crystal; symmetry; experiment; functional; result
C8H14N2O7S2; P2/c; -; r²SCAN+rVV10; "electron density of states mass 13 m_e; effective density of conduction states at 300 K 1.2e+21 per cm³; distance to the next conduction band 0.00 eV; hole mass 15 m_e; hole density of states mass 12 m_e; effective density of valence states at 300 K 1.1e+21 per cm³"
Pd14ZnAs; Amm2; -; r2SCAN; "electrons per atom (filled shells, Pd 4d) 9.3; band centre from the Fermi level (filled shells, Pd 4d) -2.54 eV; electrons per atom (filled shells, Zn 3d) 10; band centre from the Fermi level (filled shells, Zn 3d) -7.21 eV; electrons per atom (filled shells, As 4s) 1.7; band centre from the Fermi level (filled shells, As 4s) -11.86 eV"
La6AuIn; I4/mmm; -; r2SCAN; "interband ε2 (0.5 eV) 85; interband ε2 (0.75 eV) 70; interband ε2 (1 eV) 52; interband ε2 (1.25 eV) 48; interband ε2 (1.5 eV) 37; interband ε2 (2 eV) 23"
EuPtSn; Pnma; -; HSE06; calculated band gap 0.00 eV
SrAgBiSe3; P21/m; -; r²SCAN shifted to the HSE06 gap + spin-orbit coupling; "calculated onset above band gap 0.39 eV; onset of direct absorption at 10 per μm 2.05 eV; direct absorption at 589 nm 13 per μm; efficiency of an ideal solar cell 0.5 μm thick by direct absorption 22.0 %"
Ca7Au3; P63mc; -; r2SCAN; "states at the Fermi level per eV per atom of its element (Ca 3d) 0.50; states at the Fermi level per eV per atom of its element (Au 5d) 0.034"
K2CeU2Se6; C2/m; -; r²SCAN+rVV10; net moment 0.55 μB per atom
V4O7F5; P1; -; r²SCAN+U; volume 12.6 Å³ per atom
SrMg4Ni; Pmma; -; r2SCAN; bulk modulus 36 GPa
ScRu2Si; Cmcm; -; r2SCAN; "interband ε2 (0.5 eV) 29; interband ε2 (0.75 eV) 25; interband ε2 (1 eV) 29; interband ε2 (1.25 eV) 32; interband ε2 (1.5 eV) 33; interband ε2 (2 eV) 17"
V3B3C; Cmcm; -; r2SCAN; "interband ε2 (3 eV) 14; interband ε2 (5 eV) 11"
TiW3B4; Pmm2; -; r2SCAN; calculated band gap 0.00 eV
Ce4B2N5; C2/m; -; HSE06; sizes of the largest moments within atomic spheres (Ce) 0.90 μB
YSc2MgPd4; R-3m; -; r2SCAN; volume 18.3 Å³ per atom
C11H21NO4; P21; -; r²SCAN+rVV10; "electrons per atom (filled shells, C 2p) 2.8; band centre from the valence band top (filled shells, C 2p) -4.64 eV; electrons per atom (filled shells, H 1s) 0.7; band centre from the valence band top (filled shells, H 1s) -4.66 eV; electrons per atom (filled shells, O 2p) 4.7; band centre from the valence band top (filled shells, O 2p) -3.54 eV"
C17H14CuN5S; P-1; -; r²SCAN+rVV10; "nearest neighbours (C–H) 1.08 Å; nearest neighbours (C–N) 1.18 Å; nearest neighbours (C–S) 1.64 Å; nearest neighbours (Cu–N) 1.91 Å"
Rb3DyV2O8; P-3m1; -; r2SCAN; "nearest neighbours (V–O) 1.65 Å; nearest neighbours (Dy–O) 2.26 Å; nearest neighbours (Rb–O) 2.73 Å"
Ca2Rh5SiB2; P4/mbm; -; r2SCAN; resistivity times mean free path along worst axis 32.8 ×10⁻¹⁶ Ω m²
Ni4Au; I4/m; Ni0.8Au0.2 (alloy, fcc, Fm-3m): saturation magnetisation 0.225 T (298 K, 1150 Å thick film, VSM); r2SCAN; "magnetisation 0.56 T; spin polarisation at Fermi level -77 %"
Hf2VMn3; R-3m; -; r2SCAN; "unscreened plasma energy of free electrons 2.65 eV; least unscreened plasma energy over polarisations 2.57 eV; lowest plasmon 18.56 eV; sunlight absorbed by an opaque piece 43 %; daylight through a 10 nm film 18 %; width of hyperbolic range 0.00 eV"
Cs2LiNp3O12; R-3m; -; r2SCAN; "electrons per atom (filled shells, Cs 5p) 5.9; band centre from the valence band top (filled shells, Cs 5p) -6.76 eV; electrons per atom (filled shells, Np 6d) 1.7; band centre from the valence band top (filled shells, Np 6d) -3.55 eV; electrons per atom (filled shells, Np 5f) 3.5; band centre from the valence band top (filled shells, Np 5f) -2.26 eV"
Ba3Pd4Bi2As2; P-3m1; -; r²SCAN+rVV10; resistivity times mean free path along worst axis 648 ×10⁻¹⁶ Ω m²
In3O3N; R-3m; -; r²SCAN shifted to the HSE06 gap; "refractive index at long wavelengths 2.18; electronic permittivity 4.74; refractive index at 589 nm 2.34; birefringence at long wavelengths 0.045; birefringence at 589 nm 0.035; onset of direct absorption at 1 per μm 2.32 eV"
GaBr2; Pnna; -; r²SCAN+rVV10; "hole mass (along c) 1.6 m_e; hole mass (along a) 3.4 m_e; hole mass (along b) 7.1 m_e"